Simulation summary

compound	space group	theory	cell volume per atom [Å³/atom]
VNiRu3Be3	R-3m	r²SCAN	11